Simulation summary

When LaAg3Al(100) surface [No. 107] (4.3 Å thick film) is calculated with HSE06 (remark: doubtful), the density of states N(E) averaged over approximately EF ± 0.2 eV is 0.605 states/eV per atom.
When Au substituting for Ir (site 4 of 4) in monoclinic BaIrO3 [C2/m] (1 in 6) is calculated with HSE06, the total spin magnetic moment of the cell is 4 μB and the maximum local spin moment is 0.778 μB.
When GeSiC(110) surface [No. 109] (4.7 Å thick film) is calculated with PBEsol, the IP is 3.96 eV.
When CaMnAsH(100) surface [No. 129] (5.7 Å thick film) is calculated with PBEsol, the density of states N(E) averaged over approximately EF ± 0.2 eV is 0.406 states/eV per atom, the DOS spin polarization near EF is -31.48 % and the maximum local spin moment is 2.807 μB.
We ran r²SCAN on half-Heusler ZrIrAs(110) surface (12.9 Å thick film) and found that its specific surface energy is 1.81 J/m2.
When a neutral S_Se center (next to 3 Pt) in Sn3PtS6Se2 [No. 156] (36-atom simulation cell, with respect to the elemental phases) is calculated with rVV10, the formation energy E_f is -0.18 eV.
We ran MACE-MPA-0 (machine-learned potential) on a Bi_Te center in MgTe [No. 44] (biaxial ε∥ = +0.5% on (110), doping level 1/16) and found that its substitution energy E_sub is 1.91 eV.
We ran HSE03 on a neutral V_Al center (site 4 of 4) in ScHf2Al9 [No. 123] (cell size N_atoms = 24) and found that its density of states N(E) averaged over approximately EF ± 0.4 eV is 0.316 states/eV per atom.
When Zr2RuZn [No. 123] is calculated with PBEsol, the elastic stiffness constant C33 is 180.2 GPa, the elastic stiffness constant C44 is 56.72 GPa, the isotropic Poisson ratio (VRH) is 0.334, the polycrystalline longitudinal elastic wave velocity vl is 5.180 km s⁻¹, the transverse acoustic velocity vT in polycrystalline form is 2.585 km s⁻¹ and the ΘD (elastic) is 333.2 K.
We ran PBEsol on La3CrO [No. 221] and found that its density of states N(E) averaged over approximately EF ± 0.4 eV is 1.006 states/eV per atom, its DOS spin polarization near EF is 7.65 %, its Hill shear modulus is 24.95 GPa, its isotropic Young's modulus in the Voigt–Reuss–Hill (VRH) scheme is 66.41 GPa, its elastic stiffness constant C11 is 110.4 GPa and its elastic stiffness constant C12 is 42.94 GPa.
When a 2D slab of HfZrPtSe6 [No. 8] (thickness of 2 layers) is calculated with HSE12+SOC, the IP is 5.84 eV.
We ran HSE06+D3(BJ) on a sheet of AsSeCl [P3m1] (1 layer) and found that its calculated band gap is 2.17 eV.
When Mg2Cr2Fe4B7C [No. 69] (short dopant–dopant distance) is calculated with r²SCAN, the maximum local spin moment is 1.599 μB.
When Y3Cu2Pd2Ga4 [No. 8] is calculated with PET-MAD-S 1.6 (machine-learned potential), the B0 is 94 GPa.
We ran vdW-DF-C09 on TaAu4 [No. 139] and found that its density of states N(E) averaged over approximately EF ± 0.4 eV is 0.461 states/eV per atom.
We ran HSE06 on the (010) surface of Sr2YSbO6 [P21/c] (5.9 Å film) and found that its specific surface energy is 1.19 J/m2.